First-principles data

When a (10-10) slab of Li3YAs2 (approximately 11 Å thick, indexed in the ordered unit cell, with Ag on the outermost Li sites) is calculated with HLE16, the E_vac − E_VBM is 5.39 eV.
When KAgC2 (110) [P4/mmm, no. 123] (14.9 Å thick film) is calculated with r2SCAN meta-GGA, the E_vac − E_VBM is 5.30 eV.
We ran MS1 on MgBeSe2 (110) [I-42d, no. 122] (8.0 Å thick film) and found that its E_vac − E_VBM is 6.29 eV.
When the (110) surface of SrCaSi [F-43m] (7.8 Å film) is calculated with r2SCAN meta-GGA, the E_vac − E_VBM is 3.18 eV.
When Mg3S2Se (010) [Cc, no. 9] (18.3 Å thick film) is calculated with LAK, the E_vac − E_VBM is 6.62 eV.
When a sheet of PtSe2 is calculated with HSE06 hybrid DFT, the E_vac − E_VBM is 6.14 eV.
We ran HSE06 hybrid DFT on Cs2TiF4Cl2 (010) [C2/m, no. 12] (3.4 Å thick film) and found that its E_vac − E_VBM is 7.88 eV.
When TaNb2O6 (100) [P4_2/mnm, no. 136] (9.8 Å thick film) is calculated with r2SCAN meta-GGA, the E_vac − E_VBM is 5.16 eV.